Task: estimate the MS-PBEl result for Al5NiNbTi (P2) (remark: doubtful: it includes the strain energy of another functional's geometry).
Answer: enthalpy of formation -0.34 eV atom⁻¹

Q: What does WC give for cubic perovskite barium zirconate?
A: The electron effective mass is 0.47 m₀.

Task: estimate the PET-OMat-S (machine-learned potential) result for Ga3AgEu (I4mm) (remark: not the ground state; without LO-TO splitting).
Answer: highest optical phonon frequency at Γ 194 cm⁻¹

Task: estimate the vdW-DF-cx result for GaCdInF6 (P312) (remark: doubtful: it includes the strain energy of another functional's geometry).
Answer: enthalpy of formation -2.25 eV atom⁻¹

Q: What does PBE0 give for Pb4H8N2S2 (C2/c) (on the lattice of Sn4H8N2S2)?
A: The calculated minimum direct band gap is 3.067 eV.

Q: What does DFT-r2SCAN give for BaSnF6 (Fm-3m) (-1.6% biaxial strain in the (111) plane)?
A: The mean atomic volume is 23.5 Å³/atom.

Task: estimate the PET-MAD-S 1.6+D3(BJ) (machine-learned potential) result for wolframite-type zinc tungstate (biaxially strained by +1% in the (010) plane).
Answer: strain energy per atom 1.732 meV/atom and direction-averaged in-plane stress σip (positive for tension) 2.531 GPa

Q: What does r²SCAN+rVV10 give for AgPd3Sc2 (P4mm) (biaxially strained by +1% in the (001) plane)?
A: The DOS near EF (about ±0.2 eV) is 0.562 states/eV per atom.

Task: estimate the DFT-PBEsol result for LiNi4Sc (F-43m) (constrained to the ScNi4Cu lattice).
Answer: DOS near EF (about ±0.2 eV) 0.875 states/eV per atom

Q: What does DFT-HSE06 give for chalcopyrite copper gallium telluride?
A: The electron effective mass is 0.10 m₀.

Task: estimate the OFR2 result for Ti7Mo6 (R-3m).
Answer: DOS near EF (about ±0.4 eV) 1.096 states/eV per atom

Q: What does OFR2 give for Pt3V2 (Immm) (+3% biaxial strain parallel to (100), zero out-of-plane strain)?
A: The DOS near EF (about ±0.2 eV) is 0.862 states/eV per atom.

Q: What does PBEsol+SOC give for Ti (titanium) (Pm-3n)?
A: The total magnetic moment per atom is 0.53 μB per atom.

Task: estimate the r²SCAN+D3(BJ) result for PtN2O2 (R-3m).
Answer: energy at which optical absorption first reaches 10 per micrometre 2.577 eV, optical reflectivity at a wavelength of 589 nm 20.15 %, n(589 nm) 2.629, absorption index k at 589 nm 0.000, n(193 nm) 1.926 and absorption index k at 193 nm 0.893

Task: estimate the MACE-MPA-0 (machine-learned potential) result for Cd2Zn4NiTi (P4/mmm) (remark: doubtful: it relaxed to a cell whose proportions differ from the given one's by over 8%).
Answer: mean atomic volume 15.9 Å³/atom

Q: What does DFT (LDA) give for CdPb2SSe2 (I4mm) (biaxially strained by -0.8% in the (001) plane)?
A: The DOS near EF (about ±0.2 eV) is 0.074 states/eV per atom.